Computed values

Calculations on V_O near the GeO<sub>2</sub>/Ge(111) interface (z = 0.6 Å into a-GeO<sub>2</sub> (z = 0 at interface 1), bonding neighbors: 2 Ge) with HSE06 (remark: one site in one model; this method missed its lab check) yield an a<sub>iso</sub> (73Ge, atom with the most spin, q = -1) of -286.8 MHz.

With HSE06, we obtain for a near-interfacial Ge_i defect in a heterostructure of HfO<sub>2</sub>/SiO<sub>2</sub> on Si<sub>0.75</sub>Ge<sub>0.25</sub>(001) epitaxially strained to Si (0.3 Å into the Si0.75Ge0.25 from interface 4, the lower (001) face of Si0.75Ge0.25 against SiO2, bonded to 3 Ge + 2 Si at charge +2, bonded to 1 Ge + 1 H + 1 Si at charge -1) (remark: one site in one model; the defect moves or rebonds away from this site; this method missed its lab check) an a<sub>iso</sub> (73Ge, atom with the most spin, q = -1) of 0.5 MHz.

With HSE06, we obtain for an Ge-for-Ga substitution at a Ga dangling bond with three N back-bonds near the interface of SiO<sub>2</sub> on polar GaN surfaces (d = 0.6 Å into GaN, interface 1: Ga-polar GaN(0001)/SiO<sub>2</sub>) (remark: one site in one model; this method missed its lab check) an a<sub>iso</sub> (73Ge, atom with the most spin, q = +1) of -436.1 MHz.

With HSE06, we obtain for a Ge vacancy near the interface of SiO2 on relaxed Si0.25Ge0.75(001) (3.3 Å into the Si0.25Ge0.75 from interface 2, at a site bonded to 3 Ge + 1 Si) (remark: one site in one model; this method missed its lab check) an a<sub>iso</sub> (73Ge, atom with the most spin, q = -3) of -306.1 MHz.